Computed values

AM05 run on ZrNi₂Si₅ in I4/mmm finished: density of states within about 0.2 eV of the Fermi energy = 0.584 states/eV per atom
DFT-PBEsol run on Ru₃Co₃Ni in I4mm, -1.5% biaxial strain in the (001) plane finished: density of states within about 0.2 eV of the Fermi energy = 1.327 states/eV per atom, electron spin polarization in an energy window around E_F = -15.08 %, maximum spin magnetic moment on a single atom = 1.112 Bohr magnetons, energy relative to the unstrained structure = 6.861 meV per atom, ⟨σ_∥⟩ (tension positive) = -6.439 GPa